DFT results

Crystal & System & Functional & Remark & Result \\
\hline
hydroxylated monoclinic ZrO2(-111), with 4.5 bridging OH per nm² & surface Zr atom (bonded to 6 O, and to C of the adsorbate; 1.6 Å below the adsorbate-free surface's top heavy atom) beside intact adsorbed Pt(MeCp)Me3, coverage 0.75 per nm² & HSE06 ΔSCF on r²SCAN+rVV10 geometries & its lab check passed, but had no case like this; its calibration, in a metal, may not carry over; less sure for a transition metal in a compound & E$_B$(Zr 3d5/2) (adsorbate-free surface E$_{vac}$ = 0, calibrated to one experimental line) 185.83 eV \\
bare cubic TaN(100), distorted & Zr atom (bonded to 4 N, and to N of the surface) of intact adsorbed Zr(NEtMe)4, coverage 0.65 per nm² & PBEsol ΔSCF on r²SCAN+rVV10 geometries & its lab check passed, but had no case like this; the thin slab distorts; the surface is metastable, as it has a lower form; the slab is probably too thin, so it may be 0.4 eV off; its calibration, in a metal, may not carry over; less sure for a transition metal in a compound & Zr 3d5/2 core-level binding energy (CLBE, Fermi-level reference, aligned to one measured peak) 180.31 eV \\
pristine Ir(111) & Zr atom (bonded to 4 N, and to 2 Ir of the surface) of intact adsorbed Zr(NEtMe)4, coverage = 0.63/nm2 & PBEsol ΔSCF on r²SCAN+rVV10 geometries & its lab check passed, but had no case like this; its calibration, in a metal, may not carry over; less sure for a transition metal in a compound & Zr 3d5/2 core-level binding energy (CLBE, Fermi-level reference, aligned to one measured peak) 179.91 eV \\